Calculated properties

monolayer MoS2 with F_S substitutions at a density of 11.5 nm⁻², periodic surface cell, 1.40 nm² in area / r2SCAN+rVV10 (remark: from a provisional projection) / mean ICOHP of the intact Mo–S back bonds before modification, for surface Mo bonded to 3 F of the added atoms -3.46 eV / average Mo-S back-bond ICOHP after surface modification (unbroken bonds, surface Mo with 3 added F) -3.66 eV